r2SCAN gives AlGa3P4 (Pm) an enthalpy of formation of -0.57 eV atom⁻¹.

PBEsol predicts that TiSiCSn (R3m) has an enthalpy of formation of 0.57 eV atom⁻¹.

PET-OMat-S (machine-learned potential) predicts that Ca2HfZrN4 (P2/m) has an enthalpy of formation of -1.62 eV atom⁻¹.

RPA@r2SCAN gives CdAuZr2 (P4mm) an enthalpy of formation of -0.33 eV atom⁻¹.

r2SCAN predicts that Ba3HfZrTiO9 (P3m1) has an enthalpy of formation of -3.55 eV atom⁻¹.

rVV10 gives Zr3S4Se2 (Cm) an enthalpy of formation of -1.57 eV atom⁻¹.

HSE06 predicts that HfScP2 (I41/amd) (remark: doubtful: it includes the strain energy of another functional's geometry) has an enthalpy of formation of -1.57 eV atom⁻¹.

LDA predicts that Li2TlBiBr6 (R-3) has an enthalpy of formation of -1.32 eV atom⁻¹.